Simulation summary

r²SCAN+rVV10 with HSE06 band edges run on monoclinic MoO₂(010)/Bi₂Se₃(0001) (remark: this method failed a lab check: a barrier's change between two metals on one substrate) finished: p-type Schottky barrier = 0.105 eV
r²SCAN with HSE06 band edges run on Au₃V/amorphous ZrO₂ gate stack (remark: a learned potential made the glass; doubtful) finished: p-type Schottky barrier = 3.50 eV
r²SCAN with HSE06 band edges run on Fe/amorphous HfO₂ gate stack (remark: a learned potential made the glass; doubtful) finished: p-type Schottky barrier = 3.72 eV
r²SCAN with HSE06 band edges run on Be on amorphous SiO2 (remark: a learned potential made the glass; doubtful) finished: p-type Schottky barrier = 5.46 eV